Simulation summary

| Formula | Symmetry | Case | Theory | Principal ¹³C hyperfine value (smallest in size) [MHz] | Principal ¹³C hyperfine value (middle in size) [MHz] | Principal ¹³C hyperfine value (largest in size) [MHz] | Core-polarization part of the isotropic ¹³C hyperfine coupling [MHz] |
|---|---|---|---|---|---|---|---|
| carbon | Fd-3m | sulfur at a substitutional site complexed with germanium at a substitutional site, charge -1, spin 1/2, about Cs symmetry, nucleus: C with 4 C at 1.50 to 1.58 Å, 1.5 Å from the atom with the most spin | HSE | 49.1 | 49.4 | 52.6 | 3.08 |